Task: estimate the r²SCAN+rVV10 result for a zirconium adatom on nickel (100) (remark: this method missed its lab check on barriers; the adatom is metastable, as it's lower once it enters or rearranges the surface).
Answer: hopping diffusion barrier in the easiest direction 0.491 eV

Task: estimate the r2SCAN result for interstitial C in cubic Y2O3 (Ia-3) (in the lowest form on its migration path) (remark: a rival form or path lies close; not checked against measurements).
Answer: relaxation volume (charge -2, Fermi level at the valence band top) 12.2 Å³ and relaxation volume (charge -2, Fermi level at the conduction band bottom) 3.5 Å³

Task: estimate the HSE06-D3(BJ)//r²SCAN+rVV10 result for the etch step (*O)SiF3 + HCl(g) + NH3(g) → *OH + NH3(g) + SiClF3(g) (HCl breaking the last Si-O back bond, with NH3 as the proton's relay; once the site has reacted with 2 HF) on amorphous SiO2 with 4.1 OH per nm² (at the Si that starts bonded to F at 1.56, F at 1.57, F at 1.57 and O at 1.60 Å, whose 1.60 Å bond breaks, 1.45 nm² cell) (remark: not checked against measurements; a proton is already shared or passed in the adsorbed state; one patch of a glass that a learned potential made; one site of one small amorphous model; the surface is metastable, as it has a lower form).
Answer: co-adsorption energy of both molecules before reaction (negative if bound) -1.74 eV

Task: estimate the result of a mean-field microkinetic model on rev-vdW-DF2 (worse than guessing on published processes) for thermal ALD of CuAl on Al/Cu-terminated η2-CuAl(001) (axes b < c < a) from [Cu(Me-amd)]2, then AlH3(N(CH3)3) (doses: 10 Pa for 2 s then 100 Pa for 10 s, with 5 s purges, Me-amd: N,N'-dimethylacetamidinate) (remark: this model missed its lab check; growth from the precursor alone may be false; the precursor already loosens a ligand as it lands; the model has no sink for the precursor's carbon, so any that stays limits growth; the cycles deposit an excess of the co-reactant's metal, off the film's composition, with solid AlN favoured; the co-reactant alone keeps depositing its own metal).
Answer: net Al growth per cycle (100 °C) 680 atoms/nm², net Cu growth per cycle (100 °C) 2.6 atoms/nm², net Al growth per cycle (200 °C) 250000 atoms/nm², net Cu growth per cycle (200 °C) 5.2 atoms/nm², net Al growth per cycle (300 °C) 1e+07 atoms/nm² and net Cu growth per cycle (300 °C) 2.9 atoms/nm²